| Formula | Space group | Case | Method | Remark | Surface energy [J/m2] |
|---|---|---|---|---|---|
| CaAuIn2 | Cmcm | (112) surface | r2SCAN meta-GGA | - | 0.77 |
| Al₂CS | I-42d, tetragonal | (112)-oriented surface | r2SCAN+rVV10 | may be polar | 2.34 |